Computed values

We ran DFT-PBEsol on Sr2Zn3NiSi4N2 (C222) and found that its bulk modulus is 99 GPa.